Q: What does r2SCAN+rVV10 give for a loss peak (mostly the O-H stretch of hydrogen-bonded OH bonded to Si; the lower in wavenumber of 2 such) in the infrared difference spectrum (after less before, reacting groups only, field normal to the surface, 20 cm-1 line width) of the step O-Ru(C5H5)(CO)2* + H2O → O-Ru(OH)(CO)2* + CpH (earlier: RuCpEt(CO)2 binds at O-H and loses Et as C2H6) on α-cristobalite SiO2(101) with 4.9 single silanols per nm² (1.6 nm² cell) (remark: not checked against measurements; the product may have lower forms)?
A: The per-cell reduction in infrared intensity IIR, from peak height as a single-line equivalent is 23 km/mol.